- RbPtGa6 (space group P4/mmm), (100) surface: r2SCAN work function 3.83 eV
- HfCu2Si2 (space group Cmcm): r2SCAN density 8.39 g/cm³, energy above competing phases 52 meV/atom, cohesive energy 5.06 eV/atom, states at Fermi level 0.30 per eV per atom
- W3TeS5 (space group C2/m): an optimally tuned hybrid (PBE-based) tuned share of exact exchange at short range 8.4 %, spread of the Wannier function that it's tuned on 4.29 Å²
- Ti3V5O16 (space group Cm): r²SCAN+U density 4.14 g/cm³, energy above competing phases 124 meV/atom
- CaBi30TcSe40S8 (space group P1): r²SCAN+rVV10 (remark: the magnetic order is undecided) largest atomic moment 2.01 μB, magnetisation 0.01 T, lead of parallel spins over the best other order 0.0 meV per magnetic atom
- chalcopyrite BeSiAs2: HSE06 calculated band gap 1.66 eV
- ZrFe3 (space group R-3m), (10-17)-oriented surface: r2SCAN work function 3.97 eV
- orthorhombic SrZrO3 (space group Pnma), neutral V_O center, O-rich limit: r2SCAN defect formation energy 7.10 eV
- KCa4Fe2TiSbO11 (space group P21): r2SCAN density 3.91 g/cm³, energy above competing phases 29 meV/atom, cohesive energy 5.43 eV/atom
- La3Al (space group Pm-3m), compare: structure: LDA volume in LDA 28.16 Å³ per atom, formation energy in LDA -0.199 eV per atom
- MgCoIr (space group Cmcm): PBEsol energy of formation -0.19 eV/atom
- BaTi4Tc6As2 (space group P4/mmm): a learned potential, on a structure that the potential relaxed and DFT didn't volume by a learned potential, on a structure that it relaxed and DFT didn't 17.38 Å³ per atom, formation energy by a learned potential, on a structure that it relaxed and DFT didn't -0.418 eV per atom, energy above rivals by a learned potential, on a structure that it relaxed and DFT didn't 211 meV per atom
- TiRuB3 (space group R-3m): r2SCAN volume 9.1 Å³/atom
- Fe4Co3Ru (space group R-3m): r2SCAN energy of formation -0.14 eV/atom
- Li2NiGa (space group F-43m): PBEsol density 4.84 g/cm³, energy above competing phases 8 meV/atom, states at Fermi level 0.44 per eV per atom
- CuBe3AlO5 (space group R3m): PBEsol density 4.10 g/cm³, energy above competing phases 3 meV/atom